non-crystalline In-Zn oxide of metal composition In:Zn = 1:3, Zn atom (bonded to 4 O; 3.80 Å from the defect) at an O vacancy holding one H (charge -1; as H on metal; the missing O was bonded to 1 In and 3 Zn; nearest metals Zn at 1.5 Å, Zn at 1.9 Å, In at 2.2 Å, Zn at 2.7 Å and Zn at 2.9 Å) / LAK on r²SCAN geometries (remark: such values missed their lab check; a learned potential made the glass; it may ionize in a larger cell; metals trap two of the electrons, and in HSE06 such forms are almost never as stable as charge +1) / ⁶⁷Zn quadrupole coupling constant (C_Q): -15.9 MHz
amorphous InGaZnO4 (cooled at 3 K/ps), Zn atom (bonded to 4 O at 1.96 to 2.03 Å), defect-free, quenched sample 6 / r²SCAN with semicore states (remark: such values missed their lab check; a learned potential made the glass) / ⁶⁷Zn quadrupole coupling constant (C_Q): 8.1 MHz
amorphous In-Ga-Zn-O (In:Ga:Zn = 1:3:2), Zn atom (bonded to 4 O; 3.76 Å from the defect) at interstitial H (charge -1; as H on metal; nearest metals Zn at 1.8 Å, In at 2.0 Å, Zn at 2.0 Å, Ga at 3.1 Å and Zn at 3.6 Å) / r2SCAN (remark: such values missed their lab check; a learned potential made the glass; usually not the lowest form at this charge; includes a lasting rearrangement of the glass) / ⁶⁷Zn quadrupole coupling constant (C_Q): 14.2 MHz / η_Q: 0.72
non-crystalline In-Zn oxide of metal composition In:Zn = 1:5, Zn atom (bonded to 4 O; to 5 O without the defect; 2.37 Å from the defect) at an O vacancy (charge +2; the missing O was bonded to 1 In and 3 Zn; nearest metals Zn at 2.4 Å, Zn at 2.5 Å, Zn at 2.7 Å, Zn at 3.1 Å and In at 3.1 Å) / HSE06 on r²SCAN geometries (remark: such values missed their lab check; a learned potential made the glass; includes a lasting rearrangement of the glass) / ⁶⁷Zn quadrupole coupling constant (C_Q): 20.9 MHz
amorphous In-Ga-Zn oxide (In:Ga:Zn = 1:3:6), Zn atom (neighbours O at 1.95, 2.11 and 2.23 Å; H at 1.73 Å; nearest metal Zn at 2.67 Å; 1.66 Å from the defect) at an O vacancy with one H 2.3 Å away (charge -1; as H on metal; the missing O was bonded to 1 Ga and 3 Zn; the metals nearest to the vacant site are Ga at 1.5 Å, Zn at 1.7 Å, Zn at 1.7 Å, Zn at 2.6 Å and In at 3.4 Å) / LAK on r²SCAN geometries (remark: such values missed their lab check; a learned potential made the glass; metals trap two of the electrons, and in HSE06 such forms are almost never as stable as charge +1) / ⁶⁷Zn quadrupole coupling constant (C_Q): -8.9 MHz / η_Q: 0.64
amorphous In-Zn oxide (In:Zn = 1:2), Zn atom (bonded to 4 O at 1.98 to 2.04 Å) (the lower in coupling of 2 such), defect-free, quenched sample 7 / LAK on r²SCAN geometries (remark: such values missed their lab check; a learned potential made the glass) / ⁶⁷Zn quadrupole coupling constant (C_Q): -14.4 MHz
amorphous In-Ga-Zn-O (In:Ga:Zn = 3:1:1), Zn atom (bonded to 4 O at 1.91 to 2.09 Å), defect-free quenched configuration #8 / r²SCAN with semicore states (remark: such values missed their lab check; a learned potential made the glass) / ⁶⁷Zn quadrupole coupling constant (C_Q): 30.8 MHz
amorphous Ga-Zn oxide (Ga:Zn = 1:2), Zn atom (bonded to 4 O; 3.79 Å from the defect) at interstitial H (charge -1; as a hydroxyl; nearest metals Zn at 2.4 Å, Zn at 2.4 Å, Zn at 2.7 Å, Zn at 2.9 Å and Ga at 3.3 Å) / LAK on r²SCAN geometries (remark: such values missed their lab check; a learned potential made the glass; metals trap two of the electrons, and in HSE06 such forms are almost never as stable as charge +1; includes a lasting rearrangement of the glass) / ⁶⁷Zn quadrupole coupling constant (C_Q): 34.0 MHz
amorphous Ga-Zn oxide (Ga:Zn = 2:1), Zn atom (bonded to 4 O; 3.26 Å from the defect) at an O vacancy (charge +2; the missing O was bonded to 3 Ga; nearest metals Ga at 2.7 Å, Ga at 2.7 Å, Ga at 3.3 Å, Zn at 3.3 Å and Ga at 3.3 Å) / HSE06 on r²SCAN geometries (remark: such values missed their lab check; a learned potential made the glass) / ⁶⁷Zn quadrupole coupling constant (C_Q): 39.8 MHz
amorphous In-Ga-Zn-O (In:Ga:Zn = 2:1:3), Zn atom (neighbours O at 1.92, 1.93, 2.05 and 2.12 Å; nearest metal Ga at 2.78 Å; 3.74 Å from the defect) at an O vacancy (charge +2; the missing O was bonded to 2 Ga and 2 Zn; nearest metals Ga at 1.9 Å, Zn at 2.4 Å, Ga at 2.4 Å, Zn at 2.5 Å and Zn at 3.6 Å) / HSE06 on r²SCAN geometries (remark: such values missed their lab check; a learned potential made the glass; includes a lasting rearrangement of the glass) / ⁶⁷Zn quadrupole coupling constant (C_Q): 27.2 MHz / η_Q: 0.44
non-crystalline Ga-Zn oxide of metal composition Ga:Zn = 1:5, Zn atom (bonded to 3 O and 1 H; to 4 O without the defect; 1.70 Å from the defect) at an O vacancy holding one H (charge -1; as H on metal; the missing O was bonded to 4 Zn; nearest metals Zn at 1.6 Å, Zn at 1.8 Å, Zn at 2.1 Å, Zn at 2.3 Å and Zn at 3.1 Å) / r2SCAN (remark: such values missed their lab check; a learned potential made the glass; it may ionize in a larger cell; metals trap two of the electrons, and in HSE06 such forms are almost never as stable as charge +1) / ⁶⁷Zn quadrupole coupling constant (C_Q): 22.6 MHz / η_Q: 0.50
amorphous Ga-Zn oxide (Ga:Zn = 1:1), Zn atom (bonded to 4 O; 3.87 Å from the defect) at an O vacancy holding one H (charge -1; as H on metal; the missing O was bonded to 2 Ga and 1 Zn; nearest metals Ga at 1.9 Å, Zn at 2.1 Å, Ga at 2.6 Å, Zn at 3.0 Å and Zn at 3.1 Å) / HSE06 on r²SCAN geometries (remark: such values missed their lab check; a learned potential made the glass; metals trap two of the electrons) / ⁶⁷Zn quadrupole coupling constant (C_Q): 32.9 MHz
amorphous In-Ga-Zn oxide (In:Ga:Zn = 5:1:6), Zn atom (bonded to 4 O; to 5 O without the defect; 3.71 Å from the defect) at an O vacancy (charge +2; the missing O was bonded to 4 Zn; nearest metals Zn at 2.0 Å, Zn at 2.1 Å, Zn at 2.1 Å, Zn at 2.3 Å and Ga at 3.3 Å) / LAK on r²SCAN geometries (remark: such values missed their lab check; a learned potential made the glass; the sign means little, as η is near 1) / ⁶⁷Zn quadrupole coupling constant (C_Q): 16.1 MHz
amorphous In-Ga-Zn-O (In:Ga:Zn = 1:2:1), Zn atom (bonded to 4 O; 3.24 Å from the defect) at an O vacancy holding one H (charge -1; as H on metal; the missing O was bonded to 1 In, 1 Ga and 1 Zn; nearest metals Ga at 1.6 Å, Zn at 1.7 Å, In at 2.5 Å, Zn at 3.2 Å and Ga at 3.2 Å) / LAK on r²SCAN geometries (remark: such values missed their lab check; a learned potential made the glass; metals trap two of the electrons, and in HSE06 such forms are almost never as stable as charge +1) / ⁶⁷Zn quadrupole coupling constant (C_Q): 27.1 MHz
amorphous In-Ga-Zn-O (In:Ga:Zn = 1:1:4), Zn atom (bonded to 4 O; 3.88 Å from the defect) at interstitial H (charge -1; as a hydroxyl; nearest metals Zn at 2.3 Å, Zn at 2.7 Å, Zn at 2.7 Å, Ga at 2.8 Å and In at 2.8 Å) / HSE06 on r²SCAN geometries (remark: such values missed their lab check; a learned potential made the glass; metals trap two of the electrons, and in HSE06 such forms are almost never as stable as charge +1; includes a lasting rearrangement of the glass) / ⁶⁷Zn quadrupole coupling constant (C_Q): 22.0 MHz
amorphous In-Ga-Zn-O (In:Ga:Zn = 3:2:1), Zn atom (bonded to 5 O; 2.67 Å from the defect) at an O vacancy (charge 0; the missing O was bonded to 1 In, 1 Ga and 1 Zn; nearest metals In at 1.8 Å, Ga at 2.5 Å, Zn at 2.6 Å, Zn at 2.7 Å and In at 3.3 Å) / r2SCAN (remark: such values missed their lab check; a learned potential made the glass; it may ionize in a larger cell) / ⁶⁷Zn quadrupole coupling constant (C_Q): 28.2 MHz / η_Q: 0.41
amorphous In-Ga-Zn-O (In:Ga:Zn = 5:1:3), Zn atom (bonded to 5 O; 2.83 Å from the defect) at interstitial H (charge -1; as a hydroxyl; nearest metals In at 2.5 Å, In at 2.5 Å, Zn at 2.5 Å, In at 2.6 Å and In at 2.7 Å) / LAK on r²SCAN geometries (remark: such values missed their lab check; a learned potential made the glass; it may ionize in a larger cell; metals trap two of the electrons, and in HSE06 such forms are almost never as stable as charge +1; includes a lasting rearrangement of the glass) / ⁶⁷Zn quadrupole coupling constant (C_Q): 6.9 MHz
amorphous In-Ga-Zn-O (In:Ga:Zn = 2:3:1), Zn atom (neighbours O at 1.88, 1.94, 1.97 and 2.07 Å; nearest metal Zn at 2.65 Å; 2.69 Å from the defect) at interstitial H (charge +1; as a hydroxyl; nearest metals Zn at 2.5 Å, In at 2.7 Å, Zn at 2.7 Å, In at 2.8 Å and Ga at 3.1 Å) / r2SCAN (remark: such values missed their lab check; a learned potential made the glass; includes a lasting rearrangement of the glass) / ⁶⁷Zn quadrupole coupling constant (C_Q): 17.3 MHz / η_Q: 0.17
amorphous In-Ga-Zn-O (In:Ga:Zn = 1:4:1), Zn atom (bonded to 4 O at 1.94 to 2.17 Å), defect-free quenched configuration #4 / r²SCAN with semicore states (remark: such values missed their lab check; a learned potential made the glass) / ⁶⁷Zn quadrupole coupling constant (C_Q): 21.7 MHz